First-principles data

rhombohedral Ba-Cu compound BaCu [R$\bar{3}$m], neutral Cu vacancy, supercell size: 28 atoms / DFT-PBEsol (remark: doubtful: the average over energy may be far from the value at the Fermi level itself, and can even change the other way) / density of states within about 0.4 eV of the Fermi level 0.786 states/eV per atom
CaRh3Ga2 [P6/mmm] / DFT-PBEsol / density of states within about 0.4 eV of the Fermi level 0.604 states/eV per atom
monoclinic Pt-Ni-Al compound Pt$_4$Ni$_3$Al$_2$ [C2/m] / r2SCAN+rVV10 / density of states within about 0.4 eV of the Fermi level 0.967 states/eV per atom
A15 SnMo$_3$, Sc replacing Mo, 1/24 substitution / r2SCAN+D3(BJ)-ATM / density of states within about 0.4 eV of the Fermi level 0.529 states/eV per atom
tetragonal Ba-Pt-Ga compound BaPt$_2$Ga$_2$ [I4/mmm], neutral antisite Pt on the Ga sublattice, supercell size: 25 atoms / rev-vdW-DF2 / density of states within about 0.4 eV of the Fermi level 0.522 states/eV per atom
monoclinic Ta-Nb-V compound TaNbV$_{10}$ [C2/m] / DFT-PBEsol / density of states within about 0.4 eV of the Fermi level 1.568 states/eV per atom / energy of mixing from NbV5 and TaV5 in the Cmmm structure 0.566 meV/atom / shear modulus (Hill average) 38.42 GPa / Young's modulus (Hill average) 108.1 GPa / highest zone-centre vibration of the computed cell 264.9 cm⁻¹ / Poisson's ratio (Hill average) 0.407
Sr2MnPt3Si4 [P-4m2], Ga substituting for Si (site 3 of 3), 6.25% Ga / DFT-r2SCAN / density of states within about 0.4 eV of the Fermi level 0.438 states/eV per atom / spin polarisation near the Fermi level 1.86 % / net spin moment of the cell 13.26 μB / largest spin moment on one atom 3.587 μB
Ag2Te2Se [P-1], Cl substituting for Te, 1 in 14 / DFT-HSE06 / density of states within about 0.4 eV of the Fermi level 0.394 states/eV per atom
rhombohedral ZrSrPI [R3m] / OFR2 (remark: doubtful: the average over energy may be far from the value at the Fermi level itself, and can even change the other way) / density of states within about 0.4 eV of the Fermi level 0.616 states/eV per atom
tetragonal In-Ga-Sn compound In$_{12}$GaSn$_3$ [P4/mmm], neutral Ga self-interstitial, supercell size: 32 atoms / DFT-PBEsol / density of states within about 0.4 eV of the Fermi level 0.475 states/eV per atom
hexagonal Ce-Ni-Al compound CeNi$_2$Al$_3$ [P6/mmm], K replacing Ce, 1/6 substitution / MS1 (remark: doubtful: the result may have an error that comes from the set-up or the analysis) / density of states within about 0.4 eV of the Fermi level 1.146 states/eV per atom
orthorhombic iron cobalt silicide (Fe$_5$Co$_6$Si) [Immm] / r2SCAN+rVV10 / density of states within about 0.4 eV of the Fermi level 0.395 states/eV per atom / spin polarisation near the Fermi level -27.97 % / largest spin moment on one atom 3.138 μB
rhombohedral Y-Cu-Zn-Ga compound Y$_6$Cu$_{18}$ZnGa$_{11}$ [R32] / DFT-r2SCAN / density of states within about 0.4 eV of the Fermi level 0.437 states/eV per atom
VMn2As [Fm-3m] / DFT-PBEsol / density of states within about 0.4 eV of the Fermi level 0.537 states/eV per atom
tetragonal hafnium zirconium nitride (HfZr$_6$N$_7$) [I4/mmm], C replacing N (site 1 of 4), 14.3% C doping / DFT-r2SCAN / density of states within about 0.4 eV of the Fermi level 0.295 states/eV per atom
rhombohedral PtY$_8$Se$_3$S$_4$ [R$\bar{3}$m], neutral antisite S on the Se sublattice, supercell size: 32 atoms / DFT-HSE06 / density of states within about 0.4 eV of the Fermi level 0.384 states/eV per atom
hexagonal Sr-Cu-Ag-Zn compound Sr$_6$Cu$_5$AgZn$_6$ [P$\bar{6}$] / DFT-PBEsol / density of states within about 0.4 eV of the Fermi level 0.591 states/eV per atom / highest zone-centre vibration of the computed cell 167.9 cm⁻¹
cubic cobalt gallium boride (Co$_{21}$Ga$_2$B$_6$) [Fm$\bar{3}$m] / DFT-HSE06 (remark: doubtful: the cells may be in different spin or electronic states, so their differences needn't come from the stated change) / density of states within about 0.4 eV of the Fermi level 0.324 states/eV per atom / spin polarisation near the Fermi level -32.68 % / largest spin moment on one atom 2.296 μB
monoclinic tantalum molybdenum carbide (Ta$_6$MoC$_7$) [C2/m], Hf replacing Ta (site 1 of 3), 1/18 substitution / DFT-PBEsol / density of states within about 0.4 eV of the Fermi level 0.333 states/eV per atom
SnWS$_2$Se$_2$, Te replacing Se (2-fold site) in a sheet, 12.5% Te doping / DFT-HSE06 (remark: doubtful) / density of states within about 0.4 eV of the Fermi level 0.235 states/eV per atom
rhombohedral Mg-Ga compound Mg$_2$Ga [R32], neutral Mg vacancy (next to 6 Ga and 6 Mg), supercell size: 24 atoms / DFT (LDA) / density of states within about 0.4 eV of the Fermi level 0.385 states/eV per atom
rhombohedral GeSi$_6$C [R3m] / DFT-HSE06 / density of states within about 0.4 eV of the Fermi level 0.027 states/eV per atom
orthorhombic zirconium silicide (Zr$_5$Si$_3$) [Fmmm], W replacing Zr (14-fold site), 1/20 substitution / TM / density of states within about 0.4 eV of the Fermi level 0.898 states/eV per atom
Zr5V2C2N5 [P1] / r2SCAN+rVV10 / density of states within about 0.4 eV of the Fermi level 0.366 states/eV per atom